Calculated properties

- corundum (Al2O3), vacancy-hydrogen pair (V_Al–H_i), charge -2, C1 symmetry, local vibrational mode: the 2nd highest of 3, a bend or wag of H across its bond to O: PBEsol at r²SCAN's lattice harm. freq. 1037 cm-1
- amorphous mixed oxide of indium, gallium and zinc in the atomic proportions 5:1:3, O atom (of a hydroxyl; neighbours In at 2.21 Å (which has 6 O), In at 2.25 Å (5 O), In at 2.37 Å (6 O); H at 1.000 Å; 1.0 Å from the defect) at interstitial H (charge +1; as a hydroxyl; nearest metals Zn at 2.3 Å, In at 2.6 Å, In at 2.7 Å, In at 2.8 Å and In at 2.9 Å): LAK ΔSCF on r²SCAN geometries (remark: a learned potential made the glass; without the cell's charged background, about 0.2 eV higher per unit of positive charge) O 1s core-level shift (CLS) from the mean O binding energy in the pristine film 1.03 eV
- HfO2(001) in the monoclinic phase, hydroxylated with 7.6 bridge-site OH per nm², etch step HBr(g) → Br (on 1 Hf) + H (on 1 O) (HBr splitting its H-Br bond, starting over Hf and O), 1.06 nm² cell: rev-vdW-DF2//r²SCAN+rVV10 (remark: not checked against measurements) ΔE_rxn (separated reactants → product) -1.39 eV
- initially bare anatase TiO2(101), after replacing 3.4 O per nm² by 2 Cl each, reaction O(surface) + 2 HCl(g) → 2 Cl(surface) + H2O(g), 1.16 nm² cell: rev-vdW-DF2//r²SCAN+rVV10 (remark: not checked against measurements) coverage-averaged reaction energy, 0 → this coverage -0.78 eV, ΔE_r averaged over the coverage interval starting at 2.6 nm⁻² and ending at this coverage -0.41 eV
- 2×1-reconstructed Si(100) with both atoms of each dimer terminated by one H apiece, reaction PH3 → PH2* + H* (opening one of the surface's Si-Si bonds), 1.18 nm² cell: ωB97M-V//r²SCAN+rVV10 (remark: not checked against measurements) reaction energy before product desorption, relative to the separated reactants -0.38 eV
- cubic Cu (Fm-3m), isolated [100] wire in vacuum, 1.35 nm in diameter,, 45 atoms per repeat: RPBE on rescaled r²SCAN geometries (remark: this method missed its lab check on elements' work functions) work function 4.17 eV
- (Zn, Hf) co-doped layered hexagonal GaN with 12.5% Zn and 12.5% Hf on the cation sites, layers held flat, stress-free, one quasi-random Ga36Zn6Hf6N48 cell: DFT (LDA) (remark: not checked against measurements) energy relative to the wurtzite-type (B4) structure 306.8 meV per formula unit
- rutile TiO2 with 4 Ti replaced by Ga and 2 oxygen vacancies in a supercell of 8 formula units, lowest arrangement found, stress-free, space group P1: DFT-PBEsol (remark: not checked against measurements; the rutile cell is probably only metastable) lowest zone-center optical phonon frequency of the 22-atom cell without LO-TO splitting 97 cm-1, highest optical phonon frequency at q = 0 (22-atom cell, no non-analytical correction) 833 cm-1
- NH2/NH-terminated amorphous Si3N4 (4.3 NH2/nm², 4.3 NH/nm²), tetraisopropoxohafnium adsorbed on a full inhibitor layer of acetylacetone (enol) (bound by Hacac + NH2* → C5H7O2* + NH3; 3.4 per nm²), less one molecule per cell,, 1.16 nm² cell: transition-state theory on rev-vdW-DF2//r²SCAN+rVV10 (remark: not checked against measurements; crowded by its periodic images; one patch of a glass that a learned potential made; the slab has a lower form; with estimated vibrations) Arrhenius E_a for molecular desorption at 250 °C 1.13 eV, log10 k_des (k_des in s⁻¹) for desorption of the intact molecule at 150 °C 9.7, log10 k_des (k_des in s⁻¹) for desorption of the intact molecule at 250 °C 12.3
- [Ce(C2H4NO2)(OH)(H2O)5]+ (solvent: water), dodecahedral, doublet, ligand bound by 1 amine N and 1 carboxyl O; ligand, in any protonation state: glycinate: ωB97M-V/SMD//B3LYP-D4 with 12 explicit outer waters net IAO charge on the outer-sphere waters 0.08 e
- added Al atom in a-CaMgSi2O6, mean over cells' lowest sites: r²SCAN+rVV10 on r²SCAN geometries (remark: not checked against measurements; a learned potential made the glass; charge or spin leaves the guest in some cells) (0/+1) CTL above the VBM 4.04 eV
- bilayer of a-Al2O3 on top of a-In3GaZn2O8, O atom (bonded to 3 Al at 1.77 to 1.97 Å; 2.8 Å from the defect's centre; 2.6 Å into the amorphous Al2O3 from the interface) at an O vacancy (charge 0; 4.2 Å into the amorphous Al2O3 from the interface) in a stack: PBEsol ΔSCF on HSE06 geometries (remark: atoms' shifts narrowly missed their lab check; one small model of the interface; includes this model's interface dipole) O 1s binding energy shift relative to the average inside the defect-free amorphous In3GaZn2O8 0.97 eV, initial-state contribution to the O 1s core-level shift relative to the mean line position inside defect-free amorphous In3GaZn2O8 -0.16 eV, final-state contribution to the O 1s core-level shift relative to the mean line inside defect-free amorphous In3GaZn2O8 1.13 eV